Simulation summary

3C-SiC in #216, tungsten substituting for carbon (W$_{\mathrm{C}}$) by HSE06 (remark: spin-orbit coupling matters here, and is left out; less sure for a partly filled d or f shell) → ε(2+/1+) − E$_{v}$ 1.35 eV, E$_{c}$ − ε(2+/1+) 0.88 eV, ε(1+/0) − E$_{v}$ 1.86 eV, E$_{c}$ − ε(1+/0) 0.36 eV [expt.: SiC (4H, P63mc): defect level below the conduction band 1.45 eV (for W, deep donor (+/0), approximate optical photoionization threshold, photo-induced absorption threshold)]
Al$_{2}$O$_{3}$ (amorphous), reaction Al-O + H2O → Al-OH + H-O of one molecule with one Al-O bond, single typical site: bond length 1.79 Å, Al under attack with 4 O neighbors, departing O with 3 Al neighbors and angles to the bond of 125° and 134° by transition-state theory on r2SCAN+rVV10 (remark: not checked against measurements; a learned potential made the glass; other bonds change too; the search is unsure in glasses with a metal; the attacked bond doesn't fully break; no tunnelling or back reaction) → log10 per-bond rate (s⁻¹, equilibrated with 1 bar of gas, 400 °C) -12.6, log10 per-bond rate (s⁻¹, equilibrated with 1 bar of gas, 900 °C) -5.3
amorphous Ga2O3, Ga atom (bonded to 4 O; 3.07 Å from the defect) at an O vacancy holding two H (charge +2; as one H on metal and a hydroxyl; the missing O was bonded to 3 Ga; nearest metals Ga at 1.8 Å, Ga at 1.9 Å, Ga at 2.4 Å, Ga at 3.1 Å and Ga at 3.5 Å) by HSE06 on r2SCAN geometries (remark: such values missed their lab check; a learned potential made the glass) → C_Q (e²qQ/h) of ⁷¹Ga 28.1 MHz
clean GaN(11$\bar{2}$0) surface, reaction Zn (adatom) + Ga (top layer) → Zn (top layer) + Ga (adatom) (an adatom's exchange into the top layer), periodic surface cell, 1.14 nm² by r2SCAN+rVV10 → ZPE correction to E$_{a}$ -0.04 eV, zero-point correction to ΔE$_{rxn}$ -0.01 eV
SiOCH model surface of methylated a-SiO$_{2}$ (2.8 Si-CH$_{3}$/nm², 1.4 OH/nm²), Si2H6 adsorbed, 1.45 nm² slab cell, gas phase at 10 Pa by transition-state theory on rev-vdW-DF2//r2SCAN+rVV10 (remark: not checked against measurements; one patch of a glass that a learned potential made; the slab may have a lower form) → log10 of the equilibrium fractional coverage by the intact molecule at 250 °C, ignoring reactions -7.7
GeH$_{4}$ adsorbed on a bare MgO(100) slab, molecularly adsorbed at 0.71 per nm² by rev-vdW-DF2//r2SCAN+rVV10 (remark: not checked against measurements) → E$_{ads}$ (negative for stable adsorption) -0.22 eV
a-InGaZnO (In:Ga:Zn = 2:2:1), O atom (bonded to 2 In and 2 Ga; to 1 In and 2 Ga without the defect; 3.30 Å from the defect) at interstitial H (charge -1; as H on metal; nearest metals In at 1.7 Å, Ga at 2.5 Å, Ga at 2.6 Å, Ga at 3.3 Å and Ga at 3.3 Å) by LAK on r2SCAN geometries (remark: such values missed their lab check; a learned potential made the glass; the structure isn't a minimum in HSE06; usually not the lowest form at this charge) → ¹⁷O quadrupole coupling constant (C_Q) -2.65 MHz
the gas-phase dissociation InMeI2 → InI2 + CH3 by B2GP-PLYP-D3(BJ)//ωB97X-D3(BJ) (remark: not checked against measurements) → bond strength (BDE, 0 K) 2.41 eV
β-Si3N4(0001) with 6.0 OH and 6.0 NH per nm², etch step (*N)2(*NH)Si(OH) + HF(g) → (*N)(*NH)SiF(OH) + *NH (HF breaking the Si-N back bond (to *N)), 1.50 nm² cell by HSE06-D3(BJ)//r2SCAN+rVV10 with a ωB97M-V cluster correction (remark: not checked against measurements; the surface is metastable, as it has a lower form) → reactant adsorption energy (negative if bound) -0.46 eV, ΔE$_{rxn}$ from isolated reactants to product -0.02 eV
amorphous WO3 with 4.1 OH per nm² (a model of tungsten's native oxide), reaction O-H* + Hf(NMe2)4 → O-Hf(NMe2)3* + HNMe2 (Hf(NMe2)4 = tetrakis(dimethylamido)hafnium) at a full inhibitor layer of trimethoxy(propyl)silane (bound by Si(nPr)(OMe)3 + H* → SiC5H13O2* + CH4O; 2.0 per nm²), 1.46 nm² cell by HSE06-D3(BJ)//r2SCAN+rVV10 (remark: not checked against measurements; from a constrained structure, not a true saddle; its electronic state is in doubt; one patch of a glass that a learned potential made) → energy of the transition state with respect to the separated reactants 0.40 eV, transition-state energy relative to the adsorbed state 1.02 eV, ΔE‡ shift of the TS level by the inhibitor (inhibited − uninhibited, best site on each) 1.65 eV
gaseous LuH, name: lutetium monohydride by ωB97X-D3(BJ) → distance between the lutetium and hydrogen atoms 1.913 Å
CH$_{3}$-modified Si(111) with one Si–CH$_{3}$ bond at every surface Si atom, band of the Si-C stretch of CH3 bonded to Si (mixed with the motion of the slab's own bonds; 9 modes per cell), supercell cross-section 1.2 nm² by rev-vdW-DF2 → bond length averaged over the stretching bonds 1.917 Å
the reaction cyclo[C(CH2CH3)CH2CH2CHCH]* → EtCpH* + H* on Al/Ir-terminated IrAl(110), EtCpH: 1-ethylcyclopentadiene by harmonic transition-state theory on r2SCAN+rVV10//rev-vdW-DF2 (remark: the same calculation in rev-vdW-DF2 missed its lab check on barriers; the barrier may be too low, as DFT didn't follow the whole path) → decadic logarithm of the forward rate coefficient in s⁻¹ at 200 °C 9.1, decadic logarithm of the forward rate coefficient in s⁻¹ at 300 °C 9.8, decadic logarithm of the forward rate coefficient in s⁻¹ at 400 °C 10.3, log10(k$_{rev}$/s⁻¹) at 300 °C, per site at unit coverages 1.2
single Rh atom on unsupported monolayer hexagonal BN with one B vacancy at 2% equibiaxial tensile strain by RPBE on r2SCAN+rVV10 geometries (remark: not checked against measurements; leaving the opening costs more) → E$_{b}$ for penetration through the sheet, from the landing site 2.26 eV
a-InZnO (In:Zn = 1:5), Zn atom (bonded to 5 O; 2.63 Å from the defect) at interstitial H (charge -1; as H on metal; nearest metals Zn at 1.6 Å, Zn at 1.7 Å, Zn at 2.4 Å, Zn at 2.6 Å and Zn at 3.1 Å) by r2SCAN (remark: such values missed their lab check; a learned potential made the glass; usually not the lowest form at this charge) → ⁶⁷Zn quadrupolar coupling constant C_Q 25.5 MHz, quadrupole asymmetry parameter η 0.47
HfO$_{2}$:Mg (6.25 cat%) in the monoclinic P21/c phase with compensating V_O on 3.12% of sites, fully relaxed, single Hf$_{30}$Mg$_{2}$O$_{62}$ SQS by r2SCAN+rVV10 → mean Mg charge state from Bader partitioning, positive for electron loss 1.77 e, mean Hf charge state from Bader partitioning, positive for electron loss 2.72 e, mean O charge state from Bader partitioning, positive for electron loss -1.37 e